Crystal  Space group  System  Functional  Remark  Result
(0 1 0) MnPt2Zn8 surface  Immm  10.5 Å film  DFT-r2SCAN  not the ground state; doubtful  spin polarization P close to the Fermi level -5.73 %
TaVWSi6  Fmm2  -  SCAN+rVV10  doubtful: it includes the strain energy of another functional's geometry  formation energy -0.3 eV per atom
NiSb2  Pa-3  neutral Sb vacancy, 24-atom cell  DFT-HSE06  -  DOS within ~0.4 eV of EF 0.326 states/eV per atom
TaPdZn2  P4/mmm  (110) surface, 4.1 Å film  DFT-PBEsol  -  surface formation energy 1.8 J/m²
NbAsTe  C2/m  W substituting for Nb, 1 in 10  DFT-r2SCAN  -  DOS within ~0.4 eV of EF 0.591 states/eV per atom
(11-20) AgZnGa surface  P3m1  5.8 Å film  r2SCAN+D3(BJ)-ATM  -  surface formation energy 0.9 J/m²
(1 1 0) orthorhombic platinum silicide surface  Pnma  6.1 Å film  r2SCAN+SOC  doubtful: it includes the strain energy of another functional's geometry  surface formation energy 1.5 J/m²
MgSc3N  P1  neutral vacant scandium site (site 2 of 6), 30-atom cell  DFT-r2SCAN  -  DOS within ~0.4 eV of EF 0.909 states/eV per atom
Sc8CN3S3  R-3m  -  DFT-r2SCAN  -  DOS within ~0.4 eV of EF 0.335 states/eV per atom
Ca4Au5In  P4/mmm  -  r2SCAN+SOC  doubtful: it includes the strain energy of another functional's geometry  formation energy -0.7 eV per atom
Ge2AlTaO6  R3  -  rev-vdW-DF2  -  formation energy -2.4 eV per atom
Pd3Al  I4/mcm  (101) surface, 8.9 Å film  DFT-HSE06  -  E_vac − EF 4.7 eV
Ag2ClF2  Fddd  -  DFT (LDA)  -  DOS within ~0.4 eV of EF 0.542 states/eV per atom
Ni12Sn3Sb  P4/mmm  -  DFT-r2SCAN  -  lattice parameter a 3.688 angstrom; c-axis lattice parameter 14.75 angstrom
Y5Bi4S  I4/m  -  MVS  -  DOS within ~0.2 eV of EF 0.226 states/eV per atom
(10-10) La3Pt2NiSn3 surface  P-62m  6.6 Å film  DFT-r2SCAN  -  E_vac − EF 2.7 eV
(11-20) MgIr2Zn6 surface  R-3m  7.3 Å film  DFT-r2SCAN  doubtful  DOS within ~0.2 eV of EF 0.324 states/eV per atom
Y3Pt2Ni  P21/m  -  DFT-PBEsol  -  DOS within ~0.4 eV of EF 0.641 states/eV per atom
Sr2MnPt3Si4  C222  copper substituting for platinum (4-fold site), 1 in 9  r2SCAN+rVV10  -  DOS within ~0.4 eV of EF 0.413 states/eV per atom; spin polarization P close to the Fermi level 0.98 %; net spin magnetic moment per cell 10.37 μ_B; maximum local spin moment 3.669 μ_B
HgAlGa3Sb4Te  Pm  -  DFT-HSE06  -  energy of mixing ΔE_mix (reference states: HgGa4Sb4Te and HgAl4Sb4Te, both in space group R3m) -0.793 meV per atom
PtNb2Se6  C2/m  freestanding sheet, 2 layers  rVV10  -  theoretical band-gap energy 0.0 eV
(0 1 0) Ga5P2Sb3 surface  Imm2  10.3 Å film  r2SCAN+D3(BJ)-ATM  -  electron affinity 4.3 eV
CrRh3  -  (100) slab, about 8 Å thick  DFT (LDA)  -  DOS within ~0.2 eV of EF 1.473 states/eV per atom; spin polarization P close to the Fermi level 16.40 %; maximum local spin moment 2.568 μ_B
(11-20) InAl3As2Sb2 surface  P3m1  6.4 Å film  MACE-MPA-0 (machine-learned potential)  -  surface formation energy 0.4 J/m²
(1 0 0) BaSr3Sb2O surface  I4mm  9.9 Å film  BLYP+D3  -  ionization potential 1.6 eV
(10-10) SrPd2Ga surface  P63/mmc  11.3 Å film  HSEsol  -  DOS within ~0.2 eV of EF 0.451 states/eV per atom
FrRbSb3  Fmmm  neutral vacant francium site, 30-atom cell  DFT-r2SCAN  -  average outward movement of the atoms coordinating the defect site -0.051 angstrom; largest atomic shift in the host crystal 0.269 angstrom
zirconium diselenide  P63/mmc  neutral vacant zirconium site (site 2 of 2), 36-atom cell  rVV10  -  DOS within ~0.4 eV of EF 0.293 states/eV per atom
Pb6Sn2Se7Te  Pm  neutral Se vacancy (site 1 of 7), 32-atom cell, from the pure elements  r2SCAN+SOC  doubtful: it includes the strain energy of another functional's geometry  E_form 2.3 eV
Sr3In4Ga2  C2/m  -  DFT-HSE06  -  DOS within ~0.2 eV of EF 0.305 states/eV per atom
A15 Ta3Pt  -  -  DFT (LDA)  doubtful: the average over energy may be far from the value at the Fermi level itself, and can even change the other way  DOS within ~0.4 eV of EF 0.963 states/eV per atom
(10-10) mercury polonide surface  P3121  9.3 Å film  rev-vdW-DF2  -  E_vac − EF 4.7 eV